Simulation summary

Formula  Symmetry  Functional  Volume [Å³ per atom]
PdAu3Zn4 intermetallic  No. 123  N12  15.2